Simulation summary

With r2SCAN, we obtain for cubic Ba2 La1 O6 Pd1 (Fm-3m) a mean Bader basin volume (Ba) of 23.9 Å³, a mean Bader basin volume (La) of 16.8 Å³, a mean Bader basin volume (Pd) of 10.2 Å³ and a mean Bader basin volume (O) of 13.7 Å³. Calculations on SeF (P1) with HSE06 yield a calculated band gap of 2.33 eV. With r2SCAN+rVV10, we obtain for triclinic C7H3NF2 (P-1) a hole mass (at 2° from c) of 2.7 m_e, a hole mass (at 22° from the normal to the bc plane) of 9.6 m_e and a hole mass (at 14° from [1−10]) of 25 m_e. Calculations on orthorhombic Pt8 Si1 Ti2 (Immm) with r2SCAN yield a mean Bader basin volume (Ti) of 8.8 Å³, a mean Bader basin volume (Pt) of 17.9 Å³ and a mean Bader basin volume (Si) of 6.9 Å³. With r2SCAN, we obtain for AgAu2Bi (P4/mmm) a field gradient Vzz (Ag) of -3.06 ×10²¹ V/m², a field gradient's asymmetry (Ag) of 0.00, a field gradient Vzz (Bi) of 12.7 ×10²¹ V/m², a field gradient's asymmetry (Bi) of 0.00, a quadrupole coupling size (Bi) of 130 MHz and a highest NQR line (Bi) of 21.6 MHz. Calculations on cubic Al2 Pd1 Pt1 (Fm-3m) with r2SCAN yield a states at the Fermi level per eV per atom of its element (Pd 4d) of 0.22, a states at the Fermi level per eV per atom of its element (Pt 5d) of 0.23 and a states at the Fermi level per eV per atom of its element (Al 3p) of 0.26. With r2SCAN+U, we obtain for monoclinic O7 P2 V1 (P2_1/c) a calculated least direct gap of 1.31 eV. With r2SCAN, we obtain for Zr4BN2 (Cmcm) a volume of 14.3 Å³/atom.